When the etch step *GaF3 + HF(g) → *GaF3-F + H (on 1 O) (HF splitting its H-F bond) on fluorinated β-Ga2O3(010), with 2.9 terminal F and 8.7 bridging F per nm² (1.37 nm² supercell) is calculated with r2SCAN+rVV10 (remark: the surface is metastable, as it has a lower form), the Ga-F distance at the transition state (a bond that the reaction forms) is 1.89 Å, the fluorine–hydrogen separation in the transition state for the bond that breaks is 1.16 Å and the lower bound on the magnitude of the TS imaginary frequency is 889 1/cm. We ran r2SCAN+rVV10 on the etch step *Ga + *OH + HF(g) → *Ga-F + H2O(g) (HF turning OH into H2O) on slab of GaN(10-10) with one OH adsorbed at each top-layer Ga site and one H at each top-layer N site (0.99 nm² supercell) and found that its Ga-F distance at the transition state (a bond that the reaction forms) is 2.53 Å, its O-H distance at the transition state (a bond that the reaction forms) is 1.06 Å, its fluorine–hydrogen separation in the transition state for the bond that breaks is 1.35 Å and its oxygen–gallium separation in the transition state for the bond that breaks is 1.95 Å.